Simulation summary

According to rev-vdW-DF2//r²SCAN+rVV10, the ligand transfer F* + Al(CH3)3 → CH3* + AlF(CH3)2, which hands CH3 to a top Al atom (originally bonded to 5 F) on α-AlF3(11-20) (1.39 nm² cell) (remark: r2SCAN+rVV10 missed its lab check on barriers; a higher saddle may lie on the way; a more strongly bound state lies off this path) has an overall barrier including desorption (largest rise from any state to a later one) of 1.56 eV.

According to RPBE//r²SCAN+rVV10, the reaction O-H* + Ti(OiPr)4 → O-Ti(OiPr)3* + iPrOH (first ligand exchange) on wurtzite-phase ZnO(101̄0) carrying 3.0 terminal OH/nm², 3.0 bridging OH/nm² and 3.0 H₂O/nm² (surface supercell of 1.34 nm²) (remark: r2SCAN+rVV10 missed its lab check on barriers; the path ends above the lowest product, and the step's own rise may be far lower) has an overall energy barrier including desorption (largest rise from any state to a later one) of 1.59 eV.

At the rev-vdW-DF2 level, near-surface diffusion of atomic B into the Ru(101̄1) slab (1.5 B nm⁻², initial state: lowest-energy site ≤ 2.15 Å deep, final state: lowest-energy site 2.15–4.3 Å deep) (remark: not checked against measurements; a host atom moved far off its site) shows an overall ΔE‡ (no ZPE correction) of 2.26 eV, a zero-point vibrational energy (ZPVE) correction to the barrier height of 0.02 eV and a pre-exp. factor (300 °C) of 4.2e+12 s⁻¹.

At the HSE06-D3(BJ)//r²SCAN+rVV10 with a ωB97M-V cluster correction level, the etch step (*O)3Si(OSi(CH3)3) + HF(g) + H2O(g) → (*O)2SiF(OSi(CH3)3) + *OH + H2O(g) (HF breaking the Si-O back bond, with H2O as the proton's relay) on trimethylsilylated amorphous SiO₂ (2.1 OSi(CH3)3 nm⁻², 2.1 OH nm⁻²) (reaction site: Si, initial bonds to O: 1.59, 1.61, 1.65 and 1.65 Å, bond broken: 1.61 Å, cell area: 1.45 nm²) (remark: r2SCAN+rVV10 missed its lab check on barriers; a better way to the gas may need less; one patch of a glass that a learned potential made; one site of one small amorphous model; the saddle covers only part of the step) shows an overall energy barrier (largest increase from any state to a subsequent one, including desorption) of 1.07 eV.

At the r²SCAN+rVV10 level, the reaction O-H* + GaBr3 → O-GaBr2* + HBr (first ligand exchange) on hydroxylated β-Ga₂O₃(010) with 5.8 terminal and 5.8 bridging OH/nm² (surface supercell of 1.37 nm²) (remark: this method missed its lab check on barriers; a lower path may exist; the path ends above the lowest product, and the step's own rise may be far lower; the saddle may be that of another motion) shows an overall energy barrier including desorption (largest rise from any state to a later one) of 1.25 eV.

At the RPBE on rescaled rev-vdW-DF2 geometries level, inward diffusion of P at the Si-terminated C49-TiSi₂(021) surface (axes a < c < b, 1.2 P atoms/nm², from its most stable site on the surface to that up to 2.37 Å deep) (remark: not checked against measurements; the real surface would probably be partly covered by its own adatoms; the saddle leads to a state with a displaced host atom) shows an overall ΔE‡ (no ZPE correction) of 3.73 eV.

At the rev-vdW-DF2//r²SCAN+rVV10 level, the ligand transfer F* + AlCl(CH3)2 → Cl* + AlF(CH3)2, which hands Cl to a top Al atom (originally bonded to 4 F and 2 O) on amorphous AlOF (1.39 nm² cell) (remark: r2SCAN+rVV10 missed its lab check on barriers; a higher saddle may lie on the way; a lower path may exist; a more strongly bound state lies off this path; one site of one small amorphous model; the barrier may be largely the molecule's release from another site; the starting site has a lower form) shows an overall barrier including desorption (largest rise from any state to a later one) of 1.80 eV.

According to RPBE//r²SCAN+rVV10, the ligand transfer F* + In(CH3)3 → CH3* + InF(CH3)2, which hands CH3 to a top Hf atom (originally bonded to 5 F and 3 O) on HfO₂(1̄11) (monoclinic, fluorinated surface, 18.3 F/nm²) (cell area 1.31 nm²) (remark: r2SCAN+rVV10 missed its lab check on barriers; a barrierless path may exist; a lower path may exist; a more strongly bound state lies off this path; the starting site has a lower form; the surface is metastable, as it has a lower form) has an overall barrier including desorption (largest rise from any state to a later one) of 1.66 eV.